Within r2SCAN meta-GGA, tetragonal NaBHfO4 (No. 82) is found to have an electron band mass of 0.58 m0.
WV3C4 (P-6m2) was studied in DFT (PBEsol), where its bulk elastic modulus equals 321 GPa.
Within sX-LDA, triclinic RbMgAsBr3Cl3 (No. 1) is found to have an electron band mass of 1.00 m0.
Within GFN1-xTB (tight binding), rhombohedral ordered Si0.5Sn0.5 (No. 166) is found to have a lowest ω_opt(Γ) (< 0 if imaginary) of 19.99 cm⁻¹.